Relaxed structures from a DFT study of a proton bound to N at the 180° domain wall on (21-30) in wurtzite AlN

They can include metastable forms and reference structures, such as a clean host or a free molecule. Learned potentials proposed many of the starting structures, and made any amorphous part.

The defect with the wall at one place (Al162HN162, charge +1), relaxed in r2SCAN+rVV10:
325
Lattice="14.9181 0 0 0 8.2116 0 -0.0002 2.931 27.5021" pbc="T T T"
N 2.639 0.239 0.376
N 7.612 0.24 0.375
N 12.585 0.24 0.376
Al 4.554 0.252 0.381
Al 9.527 0.252 0.381
Al 14.5 0.251 0.382
N 0.152 1.983 0.715
Al 2.068 1.97 0.717
N 5.124 1.984 0.714
Al 7.04 1.97 0.716
N 10.098 1.984 0.714
Al 12.013 1.97 0.717
N 2.635 5.525 1.398
Al 4.556 5.528 1.405
N 7.608 5.525 1.397
Al 9.528 5.528 1.404
N 12.581 5.525 1.398
Al 14.501 5.528 1.405
N 0.166 7.277 1.712
Al 2.053 7.27 1.703
N 5.138 7.278 1.712
Al 7.025 7.271 1.701
N 10.111 7.278 1.711
Al 11.998 7.271 1.701
N 2.649 2.587 2.391
Al 4.539 2.586 2.383
N 7.622 2.588 2.389
Al 9.512 2.586 2.382
N 12.595 2.587 2.389
Al 14.485 2.586 2.383
N 0.164 4.339 2.73
Al 2.055 4.343 2.721
N 5.136 4.34 2.73
Al 7.027 4.344 2.72
N 10.109 4.339 2.728
Al 12 4.344 2.72
N 2.644 7.862 3.405
Al 4.541 7.865 3.405
N 7.617 7.863 3.402
Al 9.513 7.865 3.403
N 12.591 7.863 3.402
Al 14.487 7.864 3.406
N 0.159 1.411 3.742
Al 2.057 1.409 3.74
N 5.131 1.412 3.742
Al 7.028 1.409 3.739
N 10.104 1.412 3.741
Al 12.002 1.409 3.738
N 2.645 4.926 4.423
Al 4.541 4.927 4.42
N 7.617 4.927 4.42
Al 9.514 4.928 4.418
N 12.591 4.926 4.42
Al 14.487 4.926 4.42
N 0.159 6.685 4.761
Al 2.058 6.686 4.755
N 5.129 6.687 4.759
Al 7.029 6.688 4.751
N 10.104 6.687 4.756
Al 12.003 6.687 4.75
N 2.644 1.993 5.438
Al 4.542 1.994 5.432
N 7.616 1.995 5.434
Al 9.514 1.995 5.429
N 12.591 1.994 5.435
Al 14.488 1.992 5.431
N 0.159 3.751 5.775
Al 2.057 3.752 5.771
N 5.13 3.753 5.775
Al 7.027 3.754 5.768
N 10.103 3.753 5.773
Al 12.001 3.753 5.767
Al 9.513 7.273 6.445
N 2.642 7.27 6.459
Al 4.542 7.272 6.451
N 7.614 7.273 6.452
N 12.591 7.272 6.451
Al 14.489 7.269 6.451
N 0.158 0.819 6.791
Al 2.055 0.819 6.783
N 5.128 0.821 6.791
Al 7.025 0.821 6.779
N 10.102 0.821 6.787
Al 11.999 0.82 6.778
N 2.643 4.333 7.472
Al 4.54 4.338 7.462
N 7.613 4.338 7.467
Al 9.51 4.34 7.457
N 12.589 4.336 7.467
Al 14.486 4.335 7.458
N 0.157 6.091 7.816
Al 2.054 6.09 7.803
N 5.124 6.097 7.812
Al 7.022 6.095 7.794
N 10.1 6.098 7.803
Al 11.996 6.094 7.789
N 2.646 1.405 8.486
Al 4.539 1.403 8.482
N 7.617 1.41 8.479
Al 9.508 1.406 8.476
N 12.594 1.409 8.479
Al 14.484 1.4 8.479
N 0.162 3.158 8.82
Al 2.054 3.16 8.821
N 5.131 3.161 8.821
Al 7.021 3.163 8.816
N 10.103 3.162 8.816
Al 11.991 3.161 8.812
N 2.643 6.674 9.515
Al 4.535 6.688 9.506
N 7.618 6.685 9.494
Al 9.502 6.694 9.49
N 12.592 6.684 9.493
Al 14.475 6.682 9.502
N 0.145 8.424 9.812
Al 2.069 8.427 9.801
N 5.114 8.435 9.816
Al 7.036 8.434 9.796
N 10.089 8.437 9.808
Al 12.006 8.433 9.792
N 2.637 3.762 10.503
Al 4.56 3.782 10.488
N 7.603 3.767 10.492
Al 9.515 3.78 10.478
N 12.576 3.769 10.491
Al 14.485 3.771 10.473
Al 2.062 5.488 10.838
N 5.123 5.513 10.844
Al 7.04 5.501 10.821
N 10.085 5.512 10.824
Al 11.994 5.5 10.802
N 0.133 5.498 10.864
Al 0.243 9.021 11.575
N 2.156 9.024 11.595
Al 5.23 9.039 11.588
N 7.14 9.032 11.583
Al 10.189 9.049 11.577
N 12.108 9.037 11.579
Al 2.765 2.537 11.915
N 14.588 2.546 11.905
N 4.666 2.562 11.926
Al 7.707 2.554 11.92
N 9.625 2.569 11.918
Al 12.665 2.555 11.913
Al 0.236 6.122 12.611
N 2.13 6.096 12.64
Al 5.242 6.113 12.616
N 7.158 6.11 12.605
Al 10.165 6.125 12.589
N 12.105 6.13 12.578
Al 2.753 7.85 12.921
N 14.574 7.848 12.943
N 4.637 7.855 12.926
Al 7.729 7.862 12.911
N 9.615 7.872 12.92
Al 12.681 7.871 12.909
Al 0.337 3.07 13.524
N 2.182 3.17 13.594
Al 5.255 3.171 13.594
N 7.143 3.176 13.599
Al 10.191 3.163 13.588
N 12.092 3.177 13.593
Al 2.777 4.928 13.941
N 4.655 4.927 13.943
Al 7.734 4.933 13.933
N 9.637 4.932 13.936
Al 12.531 4.957 13.904
N 14.548 4.865 14.016
Al 0.271 8.468 14.626
N 2.163 8.458 14.618
Al 5.251 8.454 14.616
N 7.143 8.453 14.61
Al 10.204 8.456 14.618
N 12.108 8.455 14.611
H 14.236 4.239 14.777
N 14.595 2.029 14.941
Al 2.775 1.997 14.964
N 4.662 2.002 14.954
Al 7.727 1.999 14.958
N 9.626 2.002 14.956
Al 12.679 1.999 14.953
N 2.193 5.53 15.639
Al 5.256 5.519 15.639
N 7.15 5.518 15.63
Al 10.193 5.526 15.646
N 12.102 5.526 15.627
Al 0.347 5.613 15.745
Al 2.782 7.299 15.978
N 4.667 7.282 15.97
Al 7.726 7.283 15.972
N 9.625 7.285 15.971
Al 12.686 7.29 15.974
N 14.593 7.313 15.981
N 2.172 2.593 16.645
N 7.146 2.587 16.648
N 12.115 2.595 16.642
Al 0.281 2.593 16.657
Al 5.252 2.586 16.654
Al 10.209 2.589 16.653
Al 2.777 4.345 17.002
N 4.664 4.347 16.987
Al 7.729 4.347 16.994
N 9.628 4.348 16.99
Al 12.682 4.356 16.997
N 14.597 4.366 16.965
Al 0.271 7.893 17.689
N 2.167 7.872 17.662
Al 5.25 7.869 17.672
N 7.144 7.868 17.664
Al 10.21 7.871 17.672
N 12.112 7.872 17.662
Al 2.762 9.63 18.012
N 4.656 9.628 18.002
Al 7.731 9.627 18.01
N 9.629 9.63 18.003
Al 12.694 9.634 18.009
N 14.596 9.645 18.001
Al 0.267 4.939 18.696
N 2.162 4.936 18.676
Al 5.248 4.936 18.689
N 7.143 4.935 18.681
Al 10.21 4.937 18.69
N 12.112 4.94 18.68
Al 2.758 6.697 19.026
N 4.653 6.694 19.016
Al 7.729 6.695 19.025
N 9.627 6.696 19.019
Al 12.696 6.701 19.026
N 14.597 6.7 19.014
Al 0.268 10.22 19.708
N 2.164 10.216 19.695
Al 5.243 10.214 19.703
N 7.14 10.214 19.696
Al 10.211 10.214 19.704
N 12.11 10.216 19.695
Al 2.755 3.763 20.041
N 4.651 3.762 20.032
Al 7.728 3.761 20.041
N 9.625 3.762 20.035
Al 12.695 3.764 20.043
N 14.593 3.766 20.031
Al 0.267 7.283 20.721
N 2.163 7.282 20.71
Al 5.241 7.281 20.718
N 7.138 7.281 20.711
Al 10.211 7.282 20.72
N 12.11 7.283 20.712
N 4.65 9.041 21.049
N 14.595 9.043 21.048
Al 2.754 9.041 21.057
Al 7.726 9.04 21.057
N 9.624 9.041 21.051
Al 12.696 9.042 21.057
Al 0.265 4.349 21.735
N 2.162 4.348 21.725
Al 5.239 4.347 21.733
N 7.136 4.347 21.727
Al 10.21 4.348 21.735
N 12.108 4.349 21.727
Al 2.752 6.107 22.071
N 4.649 6.107 22.064
Al 7.724 6.106 22.071
N 9.622 6.107 22.066
Al 12.696 6.108 22.072
N 14.594 6.108 22.064
N 2.162 9.626 22.744
N 7.135 9.626 22.745
N 12.108 9.627 22.745
Al 0.263 9.626 22.752
Al 5.237 9.626 22.751
Al 10.209 9.626 22.752
Al 2.752 3.175 23.083
N 4.648 3.175 23.08
Al 7.725 3.174 23.083
N 9.621 3.175 23.082
Al 12.697 3.175 23.084
N 14.594 3.175 23.08
Al 0.264 6.693 23.763
N 2.162 6.69 23.758
Al 5.237 6.692 23.762
N 7.135 6.69 23.759
Al 10.209 6.692 23.763
N 12.107 6.69 23.76
Al 2.752 8.448 24.098
N 4.648 8.45 24.099
Al 7.725 8.447 24.099
N 9.621 8.45 24.1
Al 12.697 8.448 24.099
N 14.594 8.45 24.099
Al 0.265 3.758 24.782
N 2.157 3.762 24.772
Al 5.238 3.758 24.782
N 7.129 3.762 24.773
Al 10.21 3.758 24.783
N 12.102 3.762 24.773
Al 2.753 5.515 25.119
N 4.643 5.514 25.111
Al 7.726 5.515 25.119
N 9.616 5.514 25.112
Al 12.699 5.516 25.12
N 14.589 5.514 25.111
Al 0.268 9.042 25.801
N 2.154 9.035 25.79
Al 5.24 9.042 25.801
N 7.127 9.035 25.79
Al 10.213 9.042 25.802
N 12.1 9.036 25.791
Al 2.737 10.785 26.098
N 4.657 10.788 26.104
Al 7.71 10.785 26.098
N 9.63 10.788 26.104
Al 12.682 10.785 26.099
N 14.603 10.788 26.104
Al 0.253 6.131 26.786
N 2.168 6.118 26.787
Al 5.225 6.131 26.785
N 7.14 6.118 26.787
Al 10.198 6.131 26.786
N 12.113 6.118 26.787
Al 2.739 7.85 27.122
Al 7.711 7.85 27.122
Al 12.684 7.85 27.122
N 4.653 7.862 27.126
N 9.626 7.862 27.126
N 14.599 7.862 27.126

The defect with the wall at one place (Al162HN162, charge +1), relaxed in r2SCAN+rVV10:
325
Lattice="14.9181 0 0 0 8.2116 0 -0.0002 2.931 27.5021" pbc="T T T"
N 2.639 0.24 0.372
N 7.613 0.24 0.375
N 12.586 0.24 0.376
Al 4.554 0.251 0.378
Al 9.527 0.251 0.381
Al 14.501 0.251 0.379
N 0.153 1.983 0.714
Al 2.069 1.97 0.715
N 5.125 1.982 0.713
Al 7.041 1.971 0.716
N 10.099 1.982 0.716
Al 12.014 1.97 0.718
N 2.637 5.526 1.396
Al 4.557 5.528 1.402
N 7.61 5.527 1.398
Al 9.53 5.529 1.405
N 12.584 5.526 1.399
Al 14.503 5.529 1.404
N 0.168 7.278 1.711
Al 2.055 7.272 1.699
N 5.14 7.278 1.709
Al 7.027 7.272 1.701
N 10.114 7.278 1.712
Al 12 7.272 1.702
N 2.652 2.59 2.388
Al 4.543 2.588 2.381
N 7.625 2.59 2.389
Al 9.515 2.588 2.384
N 12.598 2.59 2.391
Al 14.488 2.588 2.383
N 0.167 4.341 2.73
Al 2.058 4.346 2.719
N 5.139 4.341 2.728
Al 7.031 4.346 2.72
N 10.113 4.341 2.731
Al 12.004 4.346 2.722
N 2.649 7.867 3.4
Al 4.546 7.868 3.401
N 7.622 7.867 3.401
Al 9.518 7.869 3.404
N 12.595 7.867 3.403
Al 14.491 7.868 3.403
N 0.164 1.415 3.743
Al 2.061 1.413 3.739
N 5.136 1.415 3.741
Al 7.034 1.413 3.739
N 10.109 1.415 3.744
Al 12.007 1.413 3.742
N 2.65 4.931 4.419
Al 4.547 4.931 4.418
N 7.623 4.931 4.42
Al 9.52 4.931 4.42
N 12.596 4.931 4.423
Al 14.492 4.931 4.419
Al 2.063 6.692 4.748
Al 7.036 6.692 4.749
N 0.164 6.691 4.757
N 5.137 6.691 4.754
N 10.11 6.691 4.757
Al 12.008 6.692 4.752
N 2.651 2 5.435
Al 4.549 2 5.429
N 7.624 2 5.435
Al 9.521 2 5.432
N 12.597 2.001 5.439
Al 14.494 2 5.431
N 0.166 3.759 5.777
Al 2.064 3.76 5.767
N 5.138 3.759 5.775
Al 7.036 3.759 5.769
N 10.111 3.759 5.778
Al 12.008 3.76 5.772
N 2.651 7.279 6.447
Al 4.55 7.278 6.442
N 7.624 7.279 6.448
Al 9.522 7.279 6.445
Al 14.495 7.278 6.445
N 12.598 7.279 6.453
N 0.166 0.825 6.791
Al 2.064 0.825 6.781
N 5.138 0.825 6.787
Al 7.036 0.826 6.782
N 10.111 0.826 6.791
Al 12.008 0.827 6.786
N 2.652 4.347 7.468
Al 4.552 4.346 7.462
N 7.624 4.346 7.469
Al 9.522 4.346 7.465
N 12.599 4.347 7.475
Al 14.496 4.347 7.462
N 0.166 6.108 7.81
Al 2.064 6.107 7.792
N 5.138 6.107 7.803
Al 7.034 6.106 7.793
N 10.111 6.107 7.806
Al 12.006 6.107 7.798
N 2.652 1.409 8.482
Al 4.551 1.413 8.473
N 7.624 1.411 8.482
Al 9.52 1.414 8.475
N 12.599 1.413 8.488
Al 14.496 1.412 8.474
N 0.17 3.171 8.824
Al 2.069 3.167 8.805
N 5.136 3.171 8.822
Al 7.033 3.168 8.81
N 10.111 3.172 8.828
Al 12.006 3.171 8.816
N 2.658 6.697 9.493
Al 4.553 6.693 9.493
N 7.625 6.696 9.494
Al 9.515 6.693 9.493
N 12.601 6.697 9.504
Al 14.491 6.696 9.494
N 5.142 8.448 9.833
Al 7.032 8.45 9.832
N 10.111 8.448 9.838
N 0.17 8.451 9.845
Al 2.065 8.45 9.834
Al 11.999 8.452 9.835
N 2.665 3.757 10.511
Al 4.556 3.765 10.515
N 7.624 3.758 10.512
Al 9.508 3.765 10.514
N 12.611 3.764 10.526
Al 14.498 3.765 10.5
N 0.163 5.517 10.841
Al 2.101 5.503 10.803
N 5.124 5.514 10.831
Al 7.048 5.509 10.813
N 10.093 5.511 10.828
Al 12.006 5.511 10.815
N 2.651 9.05 11.512
Al 4.575 9.066 11.501
N 7.608 9.052 11.51
Al 9.521 9.066 11.501
N 12.584 9.061 11.514
Al 14.491 9.085 11.496
Al 2.098 2.572 11.83
Al 7.046 2.574 11.841
Al 11.999 2.577 11.842
N 0.166 2.599 11.863
N 5.129 2.588 11.855
N 10.093 2.587 11.851
Al 0.334 6.235 12.549
N 2.195 6.116 12.599
Al 5.244 6.118 12.604
N 7.156 6.104 12.6
Al 10.175 6.127 12.595
N 12.103 6.112 12.608
H 14.183 4.583 12.897
Al 7.711 7.841 12.944
Al 12.671 7.848 12.944
Al 2.778 7.851 12.948
N 4.676 7.853 12.942
N 9.628 7.858 12.942
N 14.596 7.881 12.949
N 2.196 3.17 13.628
Al 5.241 3.18 13.633
N 7.159 3.179 13.624
Al 10.17 3.17 13.631
N 12.105 3.181 13.632
Al 0.328 3.069 13.661
N 14.534 4.894 13.82
Al 2.782 4.922 13.921
N 4.654 4.932 13.938
Al 7.734 4.927 13.932
N 9.631 4.936 13.944
Al 12.525 4.944 13.978
Al 0.272 8.445 14.625
Al 5.253 8.449 14.618
N 2.16 8.452 14.615
N 7.136 8.452 14.62
Al 10.203 8.453 14.617
N 12.099 8.455 14.619
Al 2.779 1.988 14.965
N 4.658 1.992 14.959
Al 7.722 1.998 14.959
N 9.614 1.993 14.964
Al 12.682 1.999 14.96
N 14.583 1.979 14.976
N 2.131 5.506 15.599
Al 5.251 5.518 15.637
N 7.144 5.517 15.63
Al 0.261 5.525 15.668
Al 10.177 5.526 15.66
N 12.086 5.528 15.664
Al 2.752 7.27 15.969
N 4.644 7.271 15.967
Al 7.721 7.279 15.98
N 9.618 7.285 15.977
Al 12.674 7.289 15.985
N 14.579 7.258 15.953
N 2.158 2.576 16.645
Al 0.266 2.57 16.669
Al 5.241 2.581 16.659
N 7.133 2.582 16.652
Al 10.2 2.58 16.662
N 12.101 2.58 16.652
Al 2.747 4.336 16.981
N 4.641 4.344 16.976
Al 7.717 4.34 16.995
N 9.615 4.34 16.995
Al 12.674 4.335 17.005
N 14.579 4.336 16.958
Al 0.257 7.855 17.671
N 2.152 7.854 17.652
Al 5.233 7.859 17.669
N 7.129 7.861 17.666
Al 10.201 7.865 17.678
N 12.102 7.864 17.67
Al 2.748 9.614 18.008
N 4.642 9.618 18.001
Al 7.718 9.62 18.013
N 9.616 9.621 18.009
Al 12.685 9.621 18.016
N 14.586 9.612 18.002
Al 0.256 4.925 18.682
N 2.151 4.925 18.664
Al 5.231 4.928 18.683
N 7.127 4.928 18.68
Al 10.201 4.928 18.695
N 12.102 4.927 18.686
Al 2.744 6.684 19.02
N 4.64 6.686 19.015
Al 7.717 6.687 19.026
N 9.616 6.688 19.021
Al 12.686 6.687 19.029
N 14.585 6.682 19.011
Al 0.258 10.201 19.705
N 2.154 10.202 19.691
Al 5.231 10.205 19.702
N 7.128 10.206 19.698
Al 10.202 10.207 19.709
N 12.101 10.207 19.7
Al 2.744 3.752 20.032
N 4.64 3.754 20.028
Al 7.716 3.754 20.041
N 9.614 3.754 20.038
Al 12.688 3.753 20.045
N 14.587 3.751 20.023
Al 0.257 7.271 20.716
N 2.154 7.271 20.705
Al 5.231 7.273 20.716
N 7.128 7.274 20.712
Al 10.202 7.274 20.722
N 12.101 7.274 20.714
N 4.641 9.032 21.049
N 14.587 9.03 21.049
Al 2.745 9.03 21.054
Al 7.716 9.033 21.058
N 9.615 9.033 21.054
Al 12.688 9.032 21.06
Al 0.258 4.339 21.728
N 2.155 4.339 21.718
Al 5.23 4.34 21.729
N 7.127 4.341 21.726
Al 10.203 4.341 21.736
N 12.101 4.341 21.729
Al 2.744 6.098 22.067
N 4.641 6.099 22.063
Al 7.717 6.1 22.071
N 9.615 6.1 22.068
Al 12.689 6.099 22.073
N 14.587 6.097 22.062
N 2.156 9.618 22.741
Al 5.23 9.619 22.749
N 7.129 9.62 22.746
N 12.102 9.62 22.747
Al 0.258 9.618 22.75
Al 10.202 9.62 22.754
Al 2.746 3.168 23.078
N 4.642 3.169 23.078
Al 7.718 3.169 23.083
N 9.615 3.169 23.083
Al 12.692 3.168 23.085
N 14.588 3.168 23.077
Al 0.259 6.686 23.76
N 2.157 6.684 23.755
Al 5.232 6.687 23.76
N 7.129 6.685 23.759
Al 10.204 6.687 23.764
N 12.103 6.685 23.76
Al 2.748 8.442 24.096
N 4.644 8.444 24.098
Al 7.72 8.443 24.099
N 9.617 8.444 24.102
Al 12.693 8.442 24.1
N 14.589 8.443 24.099
Al 0.262 3.753 24.779
N 2.153 3.758 24.768
Al 5.234 3.753 24.779
N 7.126 3.758 24.772
Al 10.207 3.753 24.783
N 12.099 3.758 24.773
Al 2.75 5.511 25.116
N 4.64 5.51 25.11
Al 7.723 5.511 25.119
N 9.614 5.51 25.113
Al 12.696 5.511 25.12
N 14.586 5.509 25.11
Al 0.266 9.038 25.8
N 2.152 9.032 25.788
Al 5.238 9.039 25.799
N 7.125 9.033 25.791
Al 10.211 9.039 25.802
N 12.098 9.033 25.792
Al 2.735 10.782 26.095
N 4.655 10.784 26.102
Al 7.708 10.782 26.098
N 9.628 10.784 26.105
Al 12.681 10.782 26.099
N 14.601 10.784 26.103
Al 0.252 6.129 26.784
N 2.167 6.116 26.784
Al 5.224 6.129 26.783
N 7.139 6.117 26.786
Al 10.197 6.129 26.786
N 12.113 6.116 26.788
Al 2.738 7.848 27.12
Al 7.711 7.848 27.122
Al 12.684 7.848 27.123
N 4.652 7.859 27.125
N 9.626 7.859 27.128
N 14.598 7.859 27.126

The defect with the wall at one place (Al162HN162, charge +1), relaxed in r2SCAN+rVV10:
325
Lattice="14.9181 0 0 0 8.2116 0 -0.0002 2.931 27.5021" pbc="T T T"
N 2.639 0.24 0.376
N 7.612 0.241 0.376
N 12.585 0.241 0.374
Al 4.553 0.252 0.381
Al 9.527 0.253 0.38
Al 14.5 0.252 0.38
N 0.152 1.984 0.715
Al 2.067 1.971 0.717
N 5.124 1.984 0.716
Al 7.039 1.971 0.717
N 10.098 1.984 0.714
Al 12.014 1.971 0.715
N 2.635 5.526 1.398
Al 4.555 5.529 1.405
N 7.609 5.527 1.397
Al 9.529 5.529 1.403
N 12.582 5.527 1.396
Al 14.502 5.529 1.404
N 0.166 7.278 1.712
Al 2.053 7.272 1.702
N 5.138 7.278 1.712
Al 7.025 7.272 1.701
N 10.112 7.278 1.71
Al 11.999 7.272 1.699
N 2.649 2.588 2.391
Al 4.54 2.587 2.384
N 7.622 2.589 2.39
Al 9.513 2.588 2.381
N 12.596 2.589 2.389
Al 14.486 2.587 2.383
N 0.164 4.341 2.729
Al 2.055 4.345 2.721
N 5.136 4.34 2.73
Al 7.028 4.345 2.719
N 10.11 4.34 2.726
Al 12.002 4.345 2.718
N 2.645 7.864 3.404
Al 4.541 7.867 3.405
N 7.618 7.865 3.402
Al 9.515 7.867 3.401
N 12.592 7.865 3.4
Al 14.488 7.867 3.404
N 0.16 1.413 3.743
Al 2.057 1.41 3.741
N 5.132 1.413 3.743
Al 7.029 1.411 3.739
N 10.106 1.413 3.74
Al 12.003 1.411 3.738
N 2.646 4.928 4.422
Al 4.542 4.929 4.42
N 7.619 4.929 4.419
Al 9.515 4.929 4.415
N 12.592 4.929 4.418
Al 14.489 4.929 4.42
Al 7.03 6.689 4.75
Al 12.005 6.69 4.747
N 0.16 6.689 4.759
Al 2.059 6.689 4.753
N 5.131 6.689 4.758
N 10.106 6.689 4.752
N 2.645 1.996 5.439
Al 4.543 1.996 5.432
N 7.619 1.997 5.436
Al 9.516 1.997 5.427
N 12.592 1.998 5.434
Al 14.49 1.996 5.432
N 0.16 3.756 5.777
Al 2.057 3.755 5.769
N 5.132 3.755 5.776
Al 7.029 3.756 5.765
N 10.106 3.755 5.769
Al 12.004 3.757 5.764
Al 4.541 7.274 6.447
Al 9.515 7.276 6.438
N 12.593 7.277 6.447
Al 14.491 7.274 6.448
N 2.644 7.273 6.456
N 7.617 7.275 6.45
N 0.159 0.823 6.793
Al 2.057 0.822 6.787
N 5.13 0.822 6.792
Al 7.027 0.822 6.781
N 10.106 0.822 6.785
Al 12.004 0.823 6.779
N 2.644 4.34 7.468
Al 4.541 4.34 7.463
N 7.618 4.343 7.464
Al 9.515 4.342 7.451
N 12.592 4.344 7.464
Al 14.49 4.34 7.464
N 0.159 6.099 7.813
Al 2.056 6.098 7.803
N 5.128 6.1 7.809
Al 7.025 6.1 7.795
N 10.107 6.1 7.794
Al 12.005 6.103 7.789
N 2.642 1.406 8.489
Al 4.54 1.407 8.48
N 7.617 1.408 8.483
Al 9.515 1.409 8.469
N 12.592 1.411 8.481
Al 14.493 1.408 8.482
N 0.158 3.17 8.829
Al 2.056 3.168 8.814
N 5.129 3.168 8.824
Al 7.023 3.168 8.804
N 10.105 3.169 8.811
Al 12.002 3.169 8.802
N 2.636 6.675 9.51
Al 4.536 6.684 9.495
N 7.617 6.684 9.498
Al 9.511 6.691 9.468
N 12.593 6.691 9.494
Al 14.492 6.684 9.499
N 0.157 8.442 9.845
Al 2.055 8.437 9.831
N 5.125 8.443 9.841
Al 7.018 8.441 9.82
N 10.105 8.442 9.828
Al 12.002 8.448 9.819
Al 14.485 3.747 10.52
N 2.653 3.759 10.513
Al 4.546 3.754 10.516
N 7.619 3.76 10.504
Al 9.504 3.756 10.488
N 12.589 3.761 10.508
Al 7.024 5.509 10.844
N 10.104 5.513 10.833
Al 11.993 5.515 10.817
N 0.137 5.508 10.885
Al 2.04 5.507 10.869
N 5.14 5.511 10.857
N 2.653 9.017 11.536
Al 4.542 9.033 11.538
N 7.619 9.024 11.523
Al 9.498 9.034 11.507
N 12.597 9.045 11.523
Al 14.488 9.031 11.536
N 0.164 2.563 11.846
Al 2.094 2.56 11.821
Al 7.05 2.566 11.819
N 10.071 2.567 11.816
Al 12 2.577 11.819
N 5.134 2.572 11.852
N 2.639 6.102 12.542
Al 4.554 6.129 12.52
N 7.635 6.109 12.532
N 12.521 6.115 12.538
Al 14.429 6.111 12.549
Al 9.513 6.174 12.466
N 0.126 7.837 12.88
Al 2.056 7.832 12.863
Al 7.041 7.849 12.858
N 5.134 7.854 12.867
N 10.091 7.882 12.864
Al 12.005 7.888 12.852
Al 0.323 3.127 13.612
Al 10.117 3.084 13.594
N 2.211 3.158 13.609
Al 5.251 3.184 13.621
N 7.201 3.179 13.608
N 12.055 3.18 13.604
N 9.81 4.947 13.928
Al 11.872 4.998 13.863
Al 2.778 4.891 13.97
N 4.69 4.916 13.957
Al 7.733 4.913 13.954
N 14.741 4.9 13.985
H 13.821 4.631 14.336
N 2.172 8.456 14.639
Al 5.233 8.457 14.645
N 7.149 8.454 14.635
N 12.11 8.473 14.634
Al 0.25 8.461 14.652
Al 10.189 8.458 14.657
Al 2.78 1.984 14.948
Al 12.691 2.019 14.936
N 14.582 2.009 14.946
N 4.668 1.999 14.954
Al 7.712 1.983 14.965
N 9.594 1.987 14.976
N 2.205 5.525 15.642
Al 5.262 5.519 15.631
N 7.176 5.516 15.625
N 12.051 5.541 15.63
Al 0.342 5.553 15.691
Al 10.152 5.554 15.739
Al 2.777 7.287 15.972
N 4.668 7.274 15.974
Al 7.711 7.294 15.982
N 9.598 7.298 15.992
Al 12.697 7.287 15.961
N 14.589 7.275 15.975
Al 0.275 2.597 16.649
N 2.174 2.59 16.637
N 12.105 2.599 16.635
Al 5.242 2.584 16.662
N 7.135 2.581 16.653
Al 10.21 2.587 16.666
Al 2.777 4.342 17
N 4.673 4.349 16.987
Al 7.708 4.334 17.012
N 9.601 4.335 17.012
Al 12.692 4.356 16.975
N 14.594 4.36 16.973
Al 0.268 7.874 17.676
N 2.166 7.864 17.66
Al 5.239 7.865 17.681
N 7.133 7.864 17.673
Al 10.213 7.878 17.691
N 12.109 7.869 17.656
Al 2.75 9.626 18.006
N 4.648 9.624 18.004
Al 7.721 9.623 18.018
N 9.621 9.63 18.011
Al 12.697 9.633 17.999
N 14.596 9.635 17.992
Al 0.265 4.935 18.687
N 2.164 4.931 18.676
Al 5.238 4.934 18.695
N 7.133 4.935 18.689
Al 10.21 4.932 18.707
N 12.107 4.937 18.668
Al 2.75 6.693 19.025
N 4.647 6.692 19.022
Al 7.723 6.693 19.033
N 9.622 6.693 19.022
Al 12.697 6.697 19.021
N 14.595 6.696 19.015
Al 0.264 10.214 19.7
N 2.161 10.211 19.693
Al 5.235 10.211 19.706
N 7.133 10.212 19.701
Al 10.211 10.214 19.711
N 12.108 10.214 19.689
Al 2.749 3.759 20.041
N 4.646 3.759 20.036
Al 7.721 3.759 20.049
N 9.62 3.759 20.043
Al 12.696 3.762 20.034
N 14.593 3.762 20.029
Al 0.263 7.28 20.718
N 2.16 7.279 20.711
Al 5.235 7.279 20.722
N 7.133 7.279 20.716
Al 10.21 7.28 20.724
N 12.107 7.28 20.708
N 14.593 9.04 21.046
Al 2.748 9.038 21.056
N 4.646 9.038 21.052
Al 7.721 9.038 21.061
N 9.62 9.038 21.053
Al 12.696 9.04 21.053
Al 0.262 4.346 21.732
N 2.159 4.346 21.726
Al 5.234 4.345 21.736
N 7.132 4.346 21.731
Al 10.209 4.346 21.74
N 12.106 4.347 21.722
Al 2.748 6.105 22.071
N 4.646 6.104 22.067
Al 7.721 6.105 22.075
N 9.619 6.105 22.068
Al 12.695 6.106 22.069
N 14.592 6.105 22.063
Al 0.261 9.625 22.749
N 2.16 9.624 22.744
N 7.132 9.625 22.748
N 12.106 9.625 22.742
Al 5.233 9.624 22.753
Al 10.207 9.624 22.754
Al 2.749 3.173 23.083
N 4.645 3.173 23.083
Al 7.722 3.173 23.087
N 9.619 3.173 23.084
Al 12.696 3.174 23.081
N 14.592 3.174 23.079
Al 0.262 6.691 23.761
N 2.16 6.688 23.759
Al 5.234 6.691 23.764
N 7.132 6.689 23.762
Al 10.208 6.691 23.764
N 12.106 6.689 23.757
Al 2.75 8.447 24.098
N 4.646 8.448 24.101
Al 7.723 8.447 24.101
N 9.619 8.449 24.101
Al 12.696 8.447 24.097
N 14.592 8.449 24.098
Al 0.264 3.757 24.781
N 2.155 3.761 24.772
Al 5.236 3.757 24.784
N 7.128 3.762 24.775
Al 10.21 3.757 24.784
N 12.101 3.762 24.77
Al 2.752 5.514 25.119
N 4.642 5.513 25.113
Al 7.724 5.514 25.121
N 9.615 5.513 25.113
Al 12.698 5.515 25.118
N 14.588 5.513 25.111
Al 0.267 9.042 25.8
N 2.153 9.035 25.79
Al 5.239 9.042 25.802
N 7.125 9.035 25.792
Al 10.213 9.042 25.802
N 12.099 9.035 25.789
Al 2.736 10.784 26.098
N 4.656 10.787 26.105
Al 7.708 10.784 26.099
N 9.629 10.787 26.105
Al 12.682 10.785 26.097
N 14.602 10.787 26.103
Al 0.252 6.131 26.785
N 2.167 6.118 26.787
Al 5.224 6.131 26.786
N 7.139 6.118 26.788
Al 10.198 6.131 26.785
N 12.113 6.119 26.786
Al 2.738 7.85 27.122
Al 7.71 7.85 27.122
N 4.652 7.861 27.127
N 9.625 7.862 27.126
Al 12.684 7.85 27.12
N 14.599 7.862 27.125
